Calculated properties

Compound & Symmetry & Case & Method & Mean outward shift of the defect site's first shell of neighbours [Å] & Largest shift of a host atom [Å] \\
\hline
BaSr₂Mg & C2/m, no. 12 & neutral antisite Sr on the Ba sublattice, 32-atom cell & r2SCAN & -0.047 & 0.053 \\